When a Ga dangling bond (backed by three As) with added F near the interface of Al2O3 on In0.5Ga0.5As(110) (lower In₀.₅Ga₀.₅As (110) face against Al₂O₃, interface 2, 0.8 Å into In₀.₅Ga₀.₅As) is calculated with DFT-HSE06 (remark: one site in one model), the spin-only total magnetic moment of the supercell, charge state 0 is 0.00 μ_B, the shortest bond length of the F atom, to Ga, charge state 0 is 1.812 Å and the intrinsic atomic orbital charge, F atom, q = 0 is -0.56 e. When an O vacancy near the interface of Al2O3 on 4H-SiC(0001) (1.8 Å into the amorphous Al2O3 from interface 2, the C face, (000-1), of 4H-SiC against Al2O3, at a site bonded to 3 Al) is calculated with DFT-HSE06 (remark: one site in one model), the spin-only total magnetic moment of the supercell, charge state +2 is 0.00 μ_B and the shortest Al···Al separation across the vacancy, charge state +2 is 3.55 Å.